Task: estimate the r2SCAN+rVV10 result for C2/m β-Ga$_{2}$O$_{3}$ as a free-standing (100) film of 6 cation layers (indexed on a 12.2 × 3.0 × 5.8 Å cell, 2×1 cell, bare, doped with 1 Sn for Ga and 1 N for O per 35 Å² cell, dopants in the outermost cation layer) (remark: this method missed its lab check).
Answer: segregation energy from the film's middle (negative if favorable) 0.055 eV per Sn

Task: estimate the PBEsol on r2SCAN+rVV10 geometries result for an m-ZrO$_{2}$ (001) slab in vacuum (P21/c, 6 cation layers) (2x1 cell, bare film, Sn-doped at 1 Zr sites, cell area 54 Å², dopants at the surface cation sites) (remark: the same calculation in r2SCAN+rVV10 missed its lab check).
Answer: segregation energy from the film's middle (negative if favorable) -0.152 eV per Sn